Calculated properties

PBEsol on HSE06 geometries gives Mg on In's site next to Mo on In's site in bixbyite In2O3 (space group Ia-3) (charge +1, spin 1/2, on the In site with 6 O at a mean 2.18 Å and the In site with 6 O at a mean 2.19 Å, about C1 symmetry, nucleus: Mo with 6 O at 1.81 to 2.20 Å, part of the defect and with the most spin) (remark: not checked against measurements) a ⁹⁵Mo quadrupolar coupling constant C_Q of -3.36 MHz.